Computed values

[PBE0@PBE] Hf₃S₄Se₂, nanosheet, εyy = +1%, other strain components zero, y in-plane and ⊥ shortest lattice vector: calculated bandgap = 2.49 eV
[r2SCAN meta-GGA] SnBiGaTe₄, nanosheet: calculated bandgap = 0.00 eV
[PBE0@PBE] ordered Si₀.₅Ge₀.₅O₂ (Cmmm, no. 65): calculated bandgap = 5.39 eV
[HSE06 hybrid DFT] PTaO₄ (Cmmm, no. 65), under uniaxial strain of +2% in the [010] direction: calculated bandgap = 0.00 eV
[GW (G0W0 from PBE)] hexagonal yttrium oxide (P3̄m1, no. 164): calculated bandgap = 5.80 eV; vs expt.: Y2O3 (Ia-3): band gap = 5.6 eV (approximate)
[rev-vdW-DF2] Sc₂AlBN₄ (Cm, no. 8), cell parameters taken from Ga₂AlBN₄: calculated bandgap = 1.93 eV
[r²SCAN+rVV10] Zn2SSe (R3m), at 3 GPa: calculated bandgap = 2.22 eV
[HSE06@PBE] Pb₄NF₄Cl (Cm, no. 8): calculated bandgap = 2.72 eV
[r2SCAN meta-GGA] rocksalt scandium phosphide (Fm3̄m, no. 225): calculated bandgap = 0.00 eV; vs expt.: band gap = 1.1 eV
[HSE06@PBE] ordered Ga₀.₅Al₀.₅N (R3m, no. 160): calculated bandgap = 4.03 eV
[GLLB-SC] GaBS₂ (P6̄m2, no. 187), -2.4% biaxial strain parallel to (0001): calculated bandgap = 2.04 eV
[WC] Ti₃Ag (Pm3̄n, no. 223): calculated bandgap = 0.00 eV